DFT results

rhombohedral CdNa₄As₂ in No. 166 by r²SCAN+rVV10 => net magnetization 0.00 Bohr magnetons per atom
orthorhombic NbCa₂O₃N in No. 19 by r²SCAN+rVV10 => net magnetization 0.00 Bohr magnetons per atom
orthorhombic LiHS in No. 40 by vdW-DF3-opt2 => net magnetization 0.00 Bohr magnetons per atom
tetragonal Be₂PdNi in No. 123 by DFT-PBEsol => net magnetization 0.00 Bohr magnetons per atom
orthorhombic CdBa₂As₂ in No. 36 by hybrid DFT (HSE06) => net magnetization 0.00 Bohr magnetons per atom
tetragonal Ti₅Sr₄P₂O₉ in No. 127 by DFT (r2SCAN) (remark: the magnetic order is undecided) => net magnetization 0.04 Bohr magnetons per atom
pyrite-type NiAs2 in Pa-3 by DFT (r2SCAN) => net magnetization 0.00 Bohr magnetons per atom
cubic AlAu₄ in No. 198 by DFT (r2SCAN) => net magnetization 0.00 Bohr magnetons per atom
orthorhombic Rh₃PrSi₂ in No. 74 by r²SCAN+rVV10 (remark: 4f moments left out) => net magnetization 0.00 Bohr magnetons per atom
trigonal AgI in No. 156 by DFT (r2SCAN) => net magnetization 0.00 Bohr magnetons per atom
tetragonal RuScSb in No. 139 by DFT-PBEsol => net magnetization 0.00 Bohr magnetons per atom
monoclinic AcNaGeS₄ in No. 4 by DFT-PBEsol => net magnetization 0.00 Bohr magnetons per atom
cubic Mg₆SbAsN₂ in No. 225 by DFT (r2SCAN) => net magnetization 0.00 Bohr magnetons per atom
trigonal YLi₃As₂ in No. 164 by DFT (r2SCAN) => net magnetization 0.00 Bohr magnetons per atom
tetragonal Ir₅TiSc₂B₂ in No. 127 by DFT (r2SCAN) => net magnetization 0.00 Bohr magnetons per atom
Li2Be2O3 in C2/m by DFT (r2SCAN) => net magnetization 0.00 Bohr magnetons per atom
ScPtZnAl in F-43m by DFT (r2SCAN) => net magnetization 0.00 Bohr magnetons per atom
monoclinic CrGaS₂ in No. 8 by r²SCAN+rVV10 => net magnetization 0.00 Bohr magnetons per atom
monoclinic AgP₂ in No. 14 by hybrid DFT (HSE06) => net magnetization 0.00 Bohr magnetons per atom
orthorhombic VAgO₃ in No. 26 by DFT (r2SCAN) => net magnetization 0.00 Bohr magnetons per atom
rhombohedral CrHgF₈ in No. 148 by r²SCAN+rVV10 => net magnetization 0.00 Bohr magnetons per atom
tetragonal WCaO₄ in No. 141 by r²SCAN+rVV10 => net magnetization 0.00 Bohr magnetons per atom
Si4CH3Cl in P3 by HSE06+D3 => net magnetization 0.00 Bohr magnetons per atom
In3SbTe2 in I4/mmm by r²SCAN+rVV10 => net magnetization 0.00 Bohr magnetons per atom